AlMn₄Nb₂Ti [P4/mmm] by r2SCAN -> shear modulus G 54 GPa, Young's modulus 137 GPa
IrZr₄Si₄ [C2/m] by r2SCAN -> shear modulus G 95 GPa, Young's modulus 239 GPa
Mn4As2HBr [P-4m2] by r2SCAN -> shear modulus G 15 GPa, Young's modulus 42 GPa
Pd₃Te₂ [P4̄2₁m] by r2SCAN -> shear modulus G 22 GPa, Young's modulus 60 GPa
ScOBr [Pmmn] by r²SCAN+D4 -> shear modulus G 24 GPa, Young's modulus 58 GPa
Nb₄Rh₂O₁₅ [C2/c] by r2SCAN -> shear modulus G 52 GPa, Young's modulus 138 GPa
Sm2MoMn3Si4 [P-4m2] by r2SCAN -> shear modulus G 59 GPa, Young's modulus 149 GPa
Al₃CoO₆ [R3] by r2SCAN -> shear modulus G 164 GPa, Young's modulus 405 GPa
Be₂CuO₃ [P4₂/mmc] by r²SCAN+U -> shear modulus G 82 GPa, Young's modulus 218 GPa
In2AlAs3 [Cmc21] by r²SCAN+rVV10 -> shear modulus G 33 GPa, Young's modulus 84 GPa
Zr₂NiLa₄N₇ [Immm] by r2SCAN -> shear modulus G 41 GPa, Young's modulus 112 GPa
ScMg₂N₂H [P3̄m1] by r2SCAN -> shear modulus G 63 GPa, Young's modulus 157 GPa